[PBEsol ΔSCF on r2SCAN+rVV10 geometries] clean (110) surface of molybdenum, Se atom (bonded to 2 H, and to 2 Mo of the surface) of intact adsorbed H2Se, coverage = 0.89/nm2 (remark: its lab check passed, but had no case like this; its calibration, in a metal, may not carry over; at best metastable, as a reacted form is lower): Se 3d5/2 binding energy (referenced to the Fermi level, calibrated to one measured line) = 55.92 eV